Computed values

- AlN(10-10) with one NH2 on each surface Al atom and one H on each surface N atom, surface N atom (bonded to H and Al, and to Sn of the adsorbate; accepting an H bond from N; level with the adsorbate-free surface's top heavy atom) beside the adsorbed product of the step N-H* + Sn(NMe2)4 → N-Sn(NMe2)3* + HNMe2, coverage 1.08 per nm²: r²SCAN on r²SCAN+rVV10 geometries (remark: the product may have lower forms) Bader charge of N (ground state) -1.70 e, Bader charge of N (with the core hole, counting its charge) -1.41 e
- amorphous-phase Al3O3N, reaction Al-O + NH3 → Al-NH2 + H-O of one molecule with one Al-O bond, mean over 3 typical bonds: PBE0-D3(BJ) on r²SCAN+rVV10 geometries (remark: barely checked against measurements; a learned potential made the glass; probably about 0.2 eV too low, to judge by coupled cluster on molecules; the search is unsure in glasses with a metal; at some sites the attacked bond doesn't fully break; at some sites it includes a lasting rearrangement of the glass; at some sites a higher saddle may lie on the way) transition-state energy (relative to the free gas and the empty glass) 2.96 eV
- Al4Sb3As (P-43m), Ba on Al's site, an ordered alloy, with the pure elements as reservoirs: HSE (remark: not checked against measurements) formation energy with Fermi level in mid gap 0.99 eV, most stable charge with Fermi level in mid gap -1 e, formation energy with Fermi level at valence band top (charge 0) 1.17 eV, formation energy with Fermi level at valence band top (charge -1) 1.70 eV
- gas-phase dissociative ionization e⁻ + Zr(NMe2)3(SMe) → Zr(NMe2)3⁺ + SMe + 2 e⁻: PBE0-D3(BJ)//ωB97X-D3(BJ) (remark: not checked against measurements) thermochemical threshold energy at 0 K 8.92 eV
- parallel bilayer of boron phosphide in Ab Ab stacking, sites lettered from the bottom, anions in capitals: rev-vdW-DF2 (remark: not checked against measurements) energy relative to Ab Bc stacking 54.52 meV per unit cell, interlayer spacing between the facing atomic planes 4.079 Å
- Ir(111) with one fcc-bound O atom per four top-layer Ir atoms (2×2 periodicity), Br atom (bonded to Si) of intact adsorbed SiBr4, coverage 0.98 per nm²: RPBE ΔSCF on r²SCAN+rVV10 geometries (remark: not checked against measurements; at best metastable, as a reacted form is lower) core-level Br 3d5/2 binding-energy shift (relative to Br bonded to Si in gaseous SiBr4, after adding the adsorbate-free surface's work function) -1.96 eV
- a-InZnO (In:Zn = 2:1), In atom (bonded to 5 O; 2.54 Å from the defect) at interstitial H (charge +1; as a hydroxyl; nearest metals In at 2.5 Å, In at 2.6 Å, Zn at 2.7 Å, In at 2.8 Å and Zn at 2.9 Å): r²SCAN (remark: not checked against measurements; a learned potential made the glass; without the cell's charged background, about 0.2 eV higher per unit of positive charge; with the core hole its sign may differ) initial-state In 1s binding-energy shift (relative to its element's mean in the defect-free film) 0.15 eV, initial-state In 1s binding-energy shift (relative to the same atom without the defect) -0.05 eV
- α-cristobalite SiO2(101) surface with 4.9 single silanol groups/nm², reaction Y-O-H* + SiMe3(NMe2) → Y-O-SiMe3* + HNMe2 (next cycle's ligand exchange; following O-H* + YCp3 → O-Y(C5H5)2* + CpH and then O-Y(C5H5)2* + H2O → O-Y(C5H5)(OH)* + CpH and then O-Y(C5H5)(OH)* + H2O → O-Y(OH)2* + CpH; the grafted Y is bonded to three O and one OH of the surface), 1.63 nm² cell: transition-state theory on rev-vdW-DF2//r²SCAN+rVV10 (remark: r2SCAN+rVV10 missed its lab check on barriers; a barrierless path may exist; a surface group had already gained or lost an atom, unlike in the equation; the reference surface relaxed to a lower form; the starting fragment isn't quite the equation's) log10 of the rate constant of crossing the barrier in s⁻¹ (from the adsorbed state, 100 °C) -6.5, log10 of the rate constant of crossing the barrier in s⁻¹ (from the adsorbed state, 200 °C) -2.7, log10 of the rate constant of crossing the barrier in s⁻¹ (from the adsorbed state, 300 °C) -0.2, log10 of the rate constant of crossing the barrier in s⁻¹ (from the adsorbed state, 400 °C) 1.6
- dimerized Si(100) (2×1) with a single F chemisorbed on every dimer atom, one impact of a neutral 50 eV Ar atom, incident at 55° from the normal, on a line that passes 1.84 Å from F 1.5 Å above the top and 1.23 Å from F 1.5 Å above the top, slab at 0 K, depths below the host's highest atom, negative above it: r²SCAN molecular dynamics (remark: one trajectory, not a mean) kinetic energy of the projectile (at 0.8 fs) 50.02 eV, kinetic energy of the projectile (at 5 fs) 50.00 eV, kinetic energy of the projectile (at 9.2 fs) 49.90 eV, kinetic energy of the projectile (at 13.4 fs) 49.45 eV, kinetic energy of the projectile (at 17.6 fs) 48.26 eV, kinetic energy of the projectile (at 21.9 fs) 47.45 eV
- MoSi2(110) surface step CH3NH2(a) → CH2NH2(a) + H(a) (tetragonal phase, Mo/Si-terminated): RPBE//rev-vdW-DF2 (remark: not checked against measurements) reaction energy (each species adsorbed separately) 0.68 eV
- alpha-CaF2, diffusion of interstitial magnesium, path: the lowest for long-range travel, charge +2: HSE (remark: a rival form or path lies close; not checked against measurements) migration volume (positive if pressure raises the barrier) 12.3 Å³, slope of the migration barrier with tensile biaxial strain in the (001) plane (minimum over orientations) -131 meV/%, slope of the migration barrier with tensile biaxial strain in the (001) plane (maximum over orientations) -77 meV/%, slope of the migration barrier with tensile strain under uniaxial stress along [110] (minimum over orientations) -64 meV/%, slope of the migration barrier with tensile strain under uniaxial stress along [110] (maximum over orientations) 24 meV/%
- monoclinic HfO2 (P21/c), Nb on Hf's site next to interstitial F, in its lowest form at each charge: r²SCAN (remark: the supercell may bias an open shell's anisotropy; not checked against measurements) slope of the formation energy with tensile biaxial strain in the (001) plane (charge +1, Fermi level at the valence band top) 50 meV/%, slope of the formation energy with tensile strain under uniaxial stress along [100] (charge +1, Fermi level at the valence band top) 82 meV/%
- Zn on Hf's site near the interface of amorphous HfO2 on amorphous In3GaZn2O8, 1.7 Å into the amorphous HfO2 from interface 2, at a site bonded to 6 O: HSE (remark: one site in one model; a metastable level; involves a charge at which the stack's own anions bond to each other; this method missed its lab check) transition level above valence band of amorphous HfO2 (0/-1) 1.94 eV, transition level below conduction band of amorphous HfO2 (0/-1) 3.61 eV
- hydroxylated alpha-phase Al2O3 (1-102) carrying terminal OH at 4.1 nm⁻² and bridging OH at 4.1 nm⁻², ordered monolayer of the aminosilane C22H49NSi (O-H* + R-SiMe2(NMe2) → O-SiMe2R* + HNMe2, R = octadecyl), 2.05 molecules per nm², 1 per cell: optB88-vdW on rev-vdW-DF2 geometries (remark: not checked against measurements) reaction energy per molecule (from the uncoated surface and the gas, negative if favourable) -3.04 eV
- the aqueous cleavage of the Si-N bond of SiF3-N(SiH3)2 (a cluster model of silicon nitride) by acid hydrolysis with H3O⁺, 4 further explicit waters, etchant at 1 mol/L, associative path: ωB97M-V/C-PCM//B3LYP-D4 (remark: this method missed its lab check; probably too high, as the hydronium must stay beside the bond) Gibbs energy of the reactant complex relative to the separated reactants (25 °C) 37.9 kJ/mol, Gibbs energy of the first transition state relative to the separated reactants (Si-O forms, 25 °C) 56.0 kJ/mol, Gibbs energy of the first intermediate relative to the separated reactants (adduct, 25 °C) 58.5 kJ/mol, Gibbs energy of the second transition state relative to the separated reactants (2 H transfers, 25 °C) 63.1 kJ/mol, Gibbs energy of the second intermediate relative to the separated reactants (adduct, 25 °C) 35.0 kJ/mol, Gibbs energy of the third transition state relative to the separated reactants (Si-N breaks, 25 °C) 40.6 kJ/mol
- amorphous In-Ga oxide (In:Ga = 1:2), O atom (neighbours Ga at 1.85 Å (which has 4 O), Ga at 1.97 Å (4 O), Ga at 2.35 Å (5 O), In at 2.42 Å (6 O); 2.65 Å from the defect) at an O vacancy (charge +1; the missing O was bonded to 1 In and 2 Ga; nearest metals Ga at 2.0 Å, In at 2.0 Å, Ga at 2.5 Å, Ga at 3.0 Å and Ga at 3.4 Å): LAK on r²SCAN geometries (remark: a learned potential made the glass; this form is never the stable one in HSE06) net s spin on the atom (in its PAW sphere) 0.005 electrons, net p spin on the atom (in its PAW sphere) 0.046 electrons
- the gas-phase ligand exchange Ir(acac)(CO)2 + GeH4 → IrH(CO)2 + GeH3OC(CH3)(CHC(CH3)(O)), acac: acetylacetonate: ωB97X-D3(BJ) Ir-H distance (new bond in the first product) 1.54 Å, Ir-H Mayer bond order (new bond in the first product) 0.97, Hirshfeld charge on the Ir in the first product -0.01 e, Ge-O distance (new bond in the second product) 1.83 Å, Ge-O Mayer bond order (new bond in the second product) 0.93, Hirshfeld charge on the Ge in the second product 0.37 e
- surface-bound AlCl2 on aluminum-terminated Ni2Al3(10-11): rev-vdW-DF2 (remark: this method missed its lab check) formation energy (against Al(s), HCl(g) and H2(g)) -3.40 eV
- reaction TaCp2(NH)* + H* → TaCp(NH)* + CpH* on N-terminated ε-TaN(10-11): RPBE//rev-vdW-DF2 (remark: the barrier may be far too high, as the path may not begin at the reactant's lowest pose; the path's real top is probably higher; only an estimate, as no saddle converged) activation barrier from the separately adsorbed reactants 1.51 eV
- InP, indium-site antimony, net spin 0 μB at charge +2 and 1 μB at charge +1: HISS (remark: such values missed their lab check) relaxation energy (charge +2, from the geometry of charge +1) 0.31 eV, Huang Rhys factor (charge +2, from the geometry of charge +1) 11, effective phonon energy (charge +2, along the +2/+1 configuration coordinate) 26 meV, relaxation energy (charge +1, from the geometry of charge +2) 0.31 eV, Huang Rhys factor (charge +1, from the geometry of charge +2) 12, effective phonon energy (charge +1, along the +2/+1 configuration coordinate) 25 meV
- mercury-doped P6₃mc GaN with 1.39% substitution on the gallium sublattice (6.1×10²⁰ dopant atoms/cm³), periodic array of neutral dopants, at the undoped r2SCAN lattice, no spin-orbit coupling: LAK on r²SCAN geometries (remark: not checked against measurements; its carriers are neither clearly free nor bound; the valence band edge is ill-defined) shift on doping of the lowest level into which the valence band edge splits (minority spin) -0.089 eV, spectral weight of the lowest level into which the valence band edge splits (minority spin) 57 %, shift on doping of the second-lowest level into which the valence band edge splits (minority spin) 0.258 eV, spectral weight of the second-lowest level into which the valence band edge splits (minority spin) 37 %
- Cu/Pt(111) (single adatom, 3% biaxial compression): transition-state theory on RPBE with r²SCAN+rVV10's prefactor (remark: not checked against measurements) rate per path of hopping in the easiest direction (25 °C) 1.1e+10 s⁻¹, rate per path of hopping in the easiest direction (100 °C) 3.3e+10 s⁻¹, rate per path of hopping in the easiest direction (250 °C) 1.1e+11 s⁻¹
- Si0.5Ge0.5(001)-(2×1) at the Si in-plane lattice parameter (ε = −2.0%), otherwise clean, reaction SiHCl2* → SiHCl* + Cl* (decomposition of an adsorbed fragment; the group's Cl moves to a surface Si atom that is three or more bonds from its site, and its Si atom bonds to a surface Si atom that is two bonds from its site) at the two atoms of one dimer (Si-SiHCl2 and Si-H), 2.36 nm² cell: r²SCAN+rVV10 (remark: a state with two lone dangling bonds may have a lower, spin-polarized form; one random arrangement of the alloy) zero-point correction to the reaction energy 0.01 eV
- uncovered Cu(100) surface, reaction NH3 → NH2* + H* (dissociative adsorption), 1.01 nm² cell: RPBE//r²SCAN+rVV10 (remark: not checked against measurements) adsorption energy before reaction (negative if bound) -0.30 eV, reaction energy (from the separated reactants to the product) 0.27 eV, reaction energy (from the separated reactants to the product, at the best site found) 0.21 eV
- GaAs, pair made of arsenic-site carbon and gallium-site tin, charge 0, atom: Sn with 1 C at 2.21 Å and 3 As at 2.64 Å, part of the defect: r²SCAN ΔSCF (remark: such values missed their lab check, which had only other elements; one k-point can split like atoms by about 0.3 eV) core-level Sn 3d binding-energy shift (relative to Sn on Ga's site at charge +1) -0.28 eV, initial-state part of the Sn 3d shift (relative to Sn on Ga's site at charge +1) -0.33 eV, final-state (screening) part of the Sn 3d shift (relative to Sn on Ga's site at charge +1) 0.05 eV
- Mg/W co-substituted GaN in the layered hexagonal phase, kept flat, with cation-site fractions of 12.5% and 4.17%, respectively, stress-free, one quasi-random Ga40Mg6W2N48 cell: r²SCAN+rVV10 (remark: the same calculation in HSE06 missed its lab check) computed band gap (counting any defect levels) 1.50 eV
- amorphous In-Zn oxide (In:Zn = 5:1), O atom (bonded to 3 In; 3.54 Å from the defect) at an O vacancy holding one H (charge +1; as H on metal; the missing O was bonded to 2 In and 2 Zn; nearest metals Zn at 1.9 Å, In at 2.2 Å, In at 2.3 Å, Zn at 2.7 Å and In at 3.8 Å): r²SCAN (remark: such values missed their lab check; a learned potential made the glass) quadrupole coupling C_Q of ¹⁷O 3.01 MHz, field-gradient asymmetry η 0.77
- N vacancy near the interface of SiO2 on the polar faces of Al0.25Ga0.75N, 5.9 Å into the Al0.25Ga0.75N from interface 2, the N face, (000-1), of Al0.25Ga0.75N against SiO2, total charge +2, reaction: H in the N vacancy → the vacancy + H on a nearby anion: HSE06 + transition-state theory with a kT/h prefactor (remark: one path at one site in one model; not checked against measurements) log10 of the zero-point-corrected forward rate per second (at 125 °C) -17.3, log10 of the zero-point-corrected forward rate per second (at 400 °C) -4.7
- reaction (CH3)2NNH2* → N(CH3)2* + NH2* on Mo(110) precovered with 1.7 PhEt per nm², 1.75 nm² cell, PhEt: ethylbenzene: harmonic transition-state theory on RPBE//rev-vdW-DF2 (remark: the search may have missed a lower arrangement of the layer; may be too fast, as any rise to the separated fragments isn't counted; the reactant is unbound in this method, so this means little) log10 of the forward rate constant in s⁻¹ (200 °C) 9.1, log10 of the forward rate constant in s⁻¹ (300 °C) 9.9, log10 of the forward rate constant in s⁻¹ (400 °C) 10.5
- amorphous-phase La2Si2O7, reaction Si-O + HBr → Si-Br + H-O of one molecule with one Si-O bond, lowest found in a search over such bonds: r²SCAN on r²SCAN+rVV10 geometries (remark: barely checked against measurements; a learned potential made the glass; probably about 0.2 eV too low, to judge by coupled cluster on molecules; the search is unsure in glasses with a metal; the molecule may have easier ways to react) transition-state energy (relative to the free gas and the empty glass) 1.67 eV
- cubic BAs (F-43m), pair made of an arsenic antisite on the boron site and arsenic-site carbon, in its lowest form at each charge: r²SCAN (remark: not checked against measurements) lowest principal value of the elastic dipole (positive if it expands the crystal) (charge -1, Fermi level at the valence band top) -4.4 eV, middle principal value of the elastic dipole (positive if it expands the crystal) (charge -1, Fermi level at the valence band top) -4.4 eV, highest principal value of the elastic dipole (positive if it expands the crystal) (charge -1, Fermi level at the valence band top) 12.1 eV
- missing germanium atom near the interface of pseudomorphic Si0.5Ge0.5 on Si(001), 2.1 Å into the Si0.5Ge0.5 from interface 1, at a site bonded to 4 Si, Fermi level at the VBM of Si0.5Ge0.5, against Ge: r²SCAN (remark: one site in one model; a nearby site is lower; a lower state of another sort isn't counted; not checked against measurements) formation energy (charge 0) 3.47 eV, formation energy (charge -1) 3.62 eV